First-principles data

According to rev-vdW-DF2//r2SCAN+rVV10, MeSH adsorbed on bare Ge(100), with buckled dimers (p(2×2)) (coverage 0.78 per nm², intact) (remark: the same calculation in r2SCAN+rVV10 missed its lab check) has an adsorption energy (negative if bound) of -0.90 eV. According to LDA, monoclinic P21/c Hf₀.₇₅Zr₀.₂₅O₂ with uncompensated V_O on 1.56% of the O sites (stress-free, one quasi-random Hf24Zr8O63 cell) (remark: not checked against measurements) has a shortest edge of the pseudocubic cell of 5.055 Å, a middle edge of the pseudocubic cell of 5.155 Å and a longest edge of the pseudocubic cell of 5.210 Å. According to rev-vdW-DF2//r2SCAN+rVV10, the reaction Ru(chd)(CO)3 → Ru(CO)3* + chd* (Ru(chd)(CO)3 = tricarbonyl(1,3-cyclohexadiene)ruthenium) on clean molybdenum (110) surface (1.12 nm² cell) (remark: not checked against measurements) has a reaction energy (from the separated reactants to the adsorbed products, with the surface annealed) of -5.50 eV. At the ωB97M-V//r2SCAN+rVV10 level, an inhibitor layer of dichlorodimethylsilane (bound by SiMe2Cl2 + H* → SiC2H6Cl* + HCl) on amorphous Si3N4 with 4.3 NH2 and 4.3 NH per nm² (1.16 nm² cell) (remark: r2SCAN+rVV10 missed its lab check on layers' densities and losses; one patch of a glass that a learned potential made; the slab has a lower form) shows a reaction energy per added molecule (from 0 to 0.9 per nm²) of -0.32 eV, a reaction energy per added molecule (from 0.9 to 1.7 per nm²) of -0.10 eV, a reaction energy per added molecule (from 1.7 to 2.6 per nm²) of 0.03 eV and a reaction energy per added molecule (from 2.6 to 3.4 per nm²) of 0.70 eV. At the HSE06 on r2SCAN geometries level, an O atom (bonded to 2 Ga and 1 Zn; to 1 In and 2 Ga without the defect; 4.00 Å from the defect) at interstitial H (charge +1; as a hydroxyl; nearest metals Zn at 2.3 Å, Zn at 2.4 Å, In at 2.6 Å, In at 2.6 Å and In at 2.8 Å) in In-Ga-Zn oxide (amorphous, 3:1:2 metal atomic ratio) (remark: such values missed their lab check; a learned potential made the glass) shows a quadrupole coupling C_Q of ¹⁷O of 4.36 MHz. According to scalar-relativistic CCSD(T), an isolated Ti⁰–Sb⁰ atom pair (lowest electronic state found, relative to the separate atoms) (remark: not checked against measurements) has an interaction energy (0.25 Å apart) of 11429.7 eV, an interaction energy (0.3 Å apart) of 7379.8 eV, an interaction energy (0.35 Å apart) of 4974.4 eV, an interaction energy (0.4 Å apart) of 3490.0 eV, an interaction energy (0.5 Å apart) of 1889.4 eV and an interaction energy (0.6 Å apart) of 1053.4 eV. According to r2SCAN with HSE06 band edges, substitutional H on the F site in tetragonal magnesium fluoride (with the pure elements as reservoirs) (remark: not checked against measurements) has a formation energy with Fermi level in mid gap of 5.45 eV and a most stable charge with Fermi level in mid gap of 0.00 e. At the optB88-vdW//r2SCAN+rVV10 level, the reaction MoCl5 → MoCl4* + Cl* at a full inhibitor layer of trimethoxy(propyl)silane (bound by Si(nPr)(OMe)3 → SiC6H15O3* + ½ H2; 1.9 per nm²), less one molecule per cell, on clean ruthenium (0001) surface (1.57 nm² cell) (remark: not checked against measurements; other bonds change too) shows a reaction energy (from the separated reactants to the adsorbed products) of -5.89 eV. At the PBE0-D3(BJ)//ωB97X-D3(BJ) level, the gas-phase EI fragmentation SnH₃(NH₂) + e⁻ → [SnH₂(NH₂)]⁺ + H + 2e⁻ (remark: not checked against measurements) shows a thermochemical threshold energy at 0 K of 9.90 eV. At the PBEsol on rescaled r2SCAN geometries (VASP) level, Si_P at the (110) APB in cubic GaP (gallium phosphide) [F4̄3m, no. 216] (after sliding sideways from the ideal structure, charge -1) (remark: not checked against measurements; the reference site may not be converged) shows a segregation energy (on the site nearest the fault plane, negative if bound) of -0.464 eV. At the ωB97X-D3(BJ) level, gaseous TiCp(OH)2 (name: (cyclopentadienyl)dihydroxotitanium) shows a Hirshfeld charge on the Ti atom of 0.46 e, a Hirshfeld charge on the cyclopentadienyl ligand of -0.02 e, a Hirshfeld charge on each hydroxo ligand of -0.22 e, a Hirshfeld spin population on the Ti atom of 0.94, a Hirshfeld spin population on the cyclopentadienyl ligand of 0.06 and a Hirshfeld spin population on each hydroxo ligand of 0.00. According to LDA, Gd-doped, O-deficient tetragonal HfO₂ (P42/nmc) with Gd on 6.25% of cation sites and compensating vacancies on 1.56% of O sites (clamped to the polar phase's (001) plane at -3% biaxial strain, in its own lowest orientation, one quasi-random Hf30Gd2O63 cell) (remark: not checked against measurements) has a shortest edge of the pseudocubic cell of 4.846 Å, a middle edge of the pseudocubic cell of 5.043 Å and a longest edge of the pseudocubic cell of 5.140 Å. At the r2SCAN level, interstitial F at the metastable form of the coincidence interface of Al-terminated θ-CuAl2(001) with N-terminated WC-type TaN(0001) (one solute atom per 1.08 nm², matched at 3:15 surface cells, rotated by 15°, TaN strained by 0.1% and -3.7%) (remark: this method missed its lab check; an idealized interface, with no sites tried inside the TaN; the clean interface may be only metastable; a lower structure may exist; the fracture surfaces are metastable; a lower, rearranged form on a fracture surface isn't counted; the host has moments that may be an artifact; the conductor would break within itself first) shows a Rice-Wang change in the work of separation per solute atom (negative if embrittling) (solute on the TaN fracture surface) of -1.46 eV and a change in the work of separation per area (solute on the TaN fracture surface) of -0.22 J/m². At the HSE06-D3(BJ)//r2SCAN+rVV10 level, the reaction H2O → OH* + H* (dissociative adsorption) on bare amorphous InGaZnO4 (1.16 nm² cell) (remark: not checked against measurements; one patch of a glass that a learned potential made) shows an adsorption energy before reaction (negative if bound) of -1.37 eV, a reaction energy (from the separated reactants to the product) of -1.40 eV and a reaction energy (from the separated reactants to the product, at the best site found) of -1.58 eV. At the r2SCAN-D4//ωB97X-D3(BJ) level, the gas-phase dissociation SiF3(NH2) → SiF2(NH2) + F (remark: not checked against measurements) shows a bond dissociation energy at 0 K of 6.84 eV. According to ωB97M-V//ωB97X-D3(BJ), the gas-phase DEA reaction GeH₂(C₂H₄) + e⁻ → GeH(C₂H₄) + H⁻ (remark: not checked against measurements) has a thermochemical threshold energy at 0 K of 2.06 eV. According to RPBE ΔSCF on r2SCAN+rVV10 geometries, an In atom (in ClIn; bonded to Cl, and to 2 Ru of the surface) of reacted InCl3 (split into ClIn (on Ru) and 2 × Cl (on Al and Ru)) on bare RuAl(110) (coverage 1.00 per nm²) (remark: its lab check passed, but had no case like this; its calibration, in a metal, may not carry over; other products may be lower) has a core-level In 3d5/2 binding energy (from the Fermi level, calibrated to one measured line) of 443.83 eV. At the harmonic transition-state theory on RPBE//rev-vdW-DF2 level, the reaction RuCp2* → Ru(cyclo[CCHCHCHCH])(Cp)* + H* on Ru/Si-terminated CsCl-type RuSi(110) (remark: the barrier may be too low, as DFT didn't follow the whole path; the reactant is unbound in this method, so this means little) shows a log10 of the forward rate constant in s⁻¹ (200 °C) of 6.2, a log10 of the forward rate constant in s⁻¹ (300 °C) of 7.3 and a log10 of the forward rate constant in s⁻¹ (400 °C) of 8.0. According to r2SCAN, Si at the coincidence interface of Ru(0001) with O-terminated α-quartz SiO2(0001) (most stable interstitial site, one solute atom per 0.82 nm², matched at 13:4 surface cells, rotated by 13.9°, SiO2 strained by -0.9% and -0.9%) (remark: not checked against measurements; an idealized interface, with no sites tried inside the SiO2; an atom of the other material was displaced) has a segregation energy from a substitutional site in bulk Ru (negative if bound) of -2.63 eV. At the r2SCAN on r2SCAN+rVV10 geometries level, the reaction P-O + NH3 → P-NH2 + H-O of one molecule with one P-O bond in BPSG dielectric containing three boron and two phosphorus atoms per 14 silicon atoms (represented by Si₂₈B₆P₄O₇₅) (at one 1.56 Å bond picked as typical, with the attacked P bonded to 4 O, and the leaving O to 1 P and 1 Si at an angle of 151° to the bond) (remark: barely checked against measurements; the glass is a bond-switching model; probably about 0.2 eV too low, to judge by coupled cluster on molecules; the highest of 2 saddles; the H passes by way of another atom; a higher saddle may lie on the way) shows a transition-state energy (relative to the free gas and the empty glass) of 1.78 eV and an activation barrier (from the molecule's lowest state beside the bond) of 1.91 eV. At the PBE0-D3(BJ)//ωB97X-D3(BJ) level, the gas-phase dissociative electron attachment e⁻ + InMe2(nPr) → InMe2⁻ + nPr (remark: not checked against measurements) shows a thermochemical threshold energy at 0 K of 1.24 eV. At the r2SCAN level, polar orthorhombic (Pca21) Hf₀.₅Zr₀.₅O₂ with Ge on 3.12% of the cation sites (stress-free, one quasi-random Zr16Hf15GeO64 cell, uniform polarization reversal with oxygen crossing the cation planes, through Pbcm) (remark: the same calculation in r2SCAN+rVV10 missed its lab check; real films switch at far lower fields) shows an intrinsic coercive field from the path's steepest slope (forward) of 16.7 MV/cm and an intrinsic coercive field from the path's steepest slope (backward) of 16.9 MV/cm. According to r2SCAN+rVV10, the reaction Si-OH + H2 → Si-H + H2O of one molecule with one Si-OH bond in amorphous SiO₂ (OH/Si = 1/6, modeled as Si₃₆O₇₅H₆) (at one 1.6 Å bond picked for a low product, with the attacked Si bonded to 4 O, and the leaving O to 1 H and 1 Si at an angle of 118° to the bond) (remark: not checked against measurements; the glass is a bond-switching model) has an energy of the molecule beside the bond before it reacts (relative to the free gas and the empty glass) of -0.11 eV. At the r2SCAN level, Ba-doped polar orthorhombic HfO₂ (Pca2₁) with Ba on 3.12% of cation sites and charge-compensating vacancies on 1.56% of O sites ((111) film at +2% biaxial strain, one quasi-random Hf31BaO63 cell, uniform polarization reversal through the tetragonal structure) (remark: the same calculation in r2SCAN+rVV10 missed its lab check; the tetragonal structure is no minimum here, so the path may pass by others; real films switch at far lower fields) shows an intrinsic coercive field from the path's steepest slope (forward) of 13.9 MV/cm and an intrinsic coercive field from the path's steepest slope (backward) of 6.0 MV/cm.